DFT results

formula; space group; theory; result
C12H20N10O6Zn; P-1; r2SCAN+rVV10; "shortest O–H bond length 0.98 Å; shortest C–H bond length 1.08 Å; shortest N–N bond length 1.31 Å; shortest C–N bond length 1.34 Å; shortest C–C bond length 1.38 Å; shortest Zn–O bond length 2.11 Å"
Rb2HfO2(OH)2; C2/m; r²SCAN; "shortest O–H bond length 0.97 Å; shortest Hf–O bond length 2.09 Å; shortest Rb–O bond length 2.93 Å"
CsTlThTe3; P2_1/m; r2SCAN+rVV10; "shortest Th–Te bond length 3.02 Å; shortest Tl–Te bond length 3.14 Å; shortest Cs–Te bond length 3.80 Å"
Ta4Mo3Fe; Pmmm; r²SCAN; "shortest Ta–Fe bond length 2.70 Å; shortest Ta–Mo bond length 2.71 Å"
CaLa2TiO6; R-3; r²SCAN; "shortest Ti–O bond length 1.97 Å; shortest Ca–O bond length 2.28 Å; shortest La–O bond length 2.37 Å"
Cs2TcBr5F; I4mm; r2SCAN+rVV10; "shortest Tc–F bond length 1.93 Å; shortest Tc–Br bond length 2.52 Å; shortest Cs–Br bond length 3.72 Å"
Sr2MgAu3As4; P-4m2; r²SCAN; "shortest Au–As bond length 2.55 Å; shortest Mg–As bond length 2.72 Å; shortest Sr–Au bond length 3.39 Å"
CuGaCrO4; P4_122; r2SCAN+U; "shortest Cu–O bond length 1.96 Å; shortest Cr–O bond length 1.98 Å; shortest Ga–O bond length 1.98 Å"
BaY2Zn3; P4/mmm; r²SCAN; "shortest Y–Zn bond length 3.02 Å; shortest Ba–Zn bond length 3.54 Å"
Zr2Ti5Co2Ni; P4/mbm; r²SCAN; "shortest Ti–Co bond length 2.43 Å; shortest Ti–Ni bond length 2.62 Å; shortest Zr–Co bond length 2.81 Å"
OsBrCl6; C2/c; r2SCAN+rVV10; "shortest Os–Cl bond length 2.27 Å; shortest Br–Cl bond length 2.40 Å"
Fe4Co3; Cm; r²SCAN; shortest Fe–Co bond length 2.44 Å
La2RuCu; P2_1/m; r²SCAN; "shortest Ru–Cu bond length 2.70 Å; shortest La–Ru bond length 2.84 Å"
C6H10Cl2N2; P-1; r2SCAN+rVV10; "shortest H–N bond length 1.04 Å; shortest C–H bond length 1.08 Å; shortest C–C bond length 1.38 Å; shortest H–Cl bond length 2.06 Å"
RbTl2CeCl6; P2_1/c; r2SCAN+U; "shortest Ce–Cl bond length 2.77 Å; shortest Tl–Cl bond length 3.13 Å; shortest Rb–Cl bond length 3.21 Å"
MnNb3Se8; P-6m2; r2SCAN+rVV10; "shortest Mn–Se bond length 2.48 Å; shortest Nb–Se bond length 2.61 Å"